Calculated properties

La6PtSe5 (space group C2/m, #12), zirconium atom occupying a lanthanum lattice site (site 1 of 2), substituted fraction x = 1/18 by r2SCAN -> substitution energy 2.06 eV
CaYIr, (110) slab, thickness ≈ 7 Å, Mg substituted for the outermost Ca by vdW-DF2 -> computed energy band gap 0.00 eV
D019 Fe3Ge, manganese atom occupying a germanium lattice site, substituted fraction x = 1/6 by HISS -> N(E) within ~0.4 eV of EF 0.289 states/eV per atom, spin polarization near the Fermi level -18.91 %, total magnetization of the cell 52.96 μB, largest atomic spin magnetic moment 3.899 μB
Sc4Pt3Ag (space group R-3m, #166), tantalum atom occupying a scandium lattice site (8-fold site), substituted fraction x = 1/16 by r²SCAN+SOC -> N(E) within ~0.4 eV of EF 0.627 states/eV per atom
AuAg (space group Pmma), (001) surface, 20.0 Å film by r²SCAN+rVV10+SOC -> N(E) within ~0.2 eV of EF 0.271 states/eV per atom
Ba2Mg17 (space group R-3m, #166), calcium atom occupying a barium lattice site, substituted fraction x = 1/4 by AM05 (remark: doubtful: it includes the strain energy of another functional's geometry) -> substitution energy 0.65 eV
CuPt-ordered Ga2PAs (space group R3m, #160), neutral lithium at an interstitial site, 28 atoms per supercell by r2SCAN -> computed largest spacing between adjacent energy levels near the Fermi level 1.481 eV, computed ε(lowest unoccupied) − ε(highest occupied) 0.000 eV [lab value: undoped GaP0.5As0.5 (alloy, F-43m): band gap 2.05 eV]
Y2PdSe (space group R-3m, #166), tellurium atom occupying a selenium lattice site, substituted fraction x = 1/7 by r2SCAN (remark: doubtful: the cells may differ in a second way, such as a distortion that only some of them made, so their differences needn't come from the stated change) -> avg. dopant–NN distance (6 neighbors) 3.153 Å
Co6Zn2C (space group P4/mmm, #123) by PBEsol -> magnetic moment 0.66 μB/atom
stannite Cu2HgSiTe4 (space group I-42m, #121), lead atom occupying a silicon lattice site, substituted fraction x = 1/4 by HSE06 -> computed largest spacing between adjacent energy levels near the Fermi level 0.242 eV, computed ε(lowest unoccupied) − ε(highest occupied) 0.242 eV
RhNiCu4(110) surface (space group P4/mmm, #123), film thickness 5.4 Å by mBEEF -> magnetic moment 0.25 μB/atom
Sc2Pd12BiSb (space group I4/mmm, #139) by MACE-MPA-0 (machine-learned potential) -> ΔEf -0.59 eV atom⁻¹